Calculated properties

We ran a collision-limit estimate on PBE0-D3(BJ) on the gas-phase reaction GaH2Et → GaH2 + Et (remark: not checked against measurements) and found that its log10(k∞,max/s⁻¹) at 200 °C is -12.7, its log10(k∞,max/s⁻¹) at 300 °C is -7.2 and its log10(k∞,max/s⁻¹) at 400 °C is -3.4.
We ran a collision-limit estimate on ωB97M-V//PBE0-D3(BJ) on the gas-phase reaction AlH3(NMe3) → AlH3 + NMe3 (remark: not checked against measurements) and found that its log10(k∞,max/s⁻¹) at 200 °C is 2.8, its log10(k∞,max/s⁻¹) at 300 °C is 5.3 and its log10(k∞,max/s⁻¹) at 400 °C is 7.1.
When the gas-phase reaction InMe2(NiPr2) → InMe2 + NiPr2 is calculated with a collision-limit estimate on ωB97M-V//PBE0-D3(BJ) (remark: not checked against measurements), the log10(k∞,max/s⁻¹) at 200 °C is -8.8, the log10(k∞,max/s⁻¹) at 300 °C is -3.7 and the log10(k∞,max/s⁻¹) at 400 °C is -0.2.
We ran a collision-limit estimate on ωB97M(2)//PBE0-D3(BJ) on the gas-phase reaction S(NMe2) → S + NMe2 (remark: not checked against measurements) and found that its log10(k∞,max/s⁻¹) at 200 °C is -18.0, its log10(k∞,max/s⁻¹) at 300 °C is -11.9 and its log10(k∞,max/s⁻¹) at 400 °C is -7.6.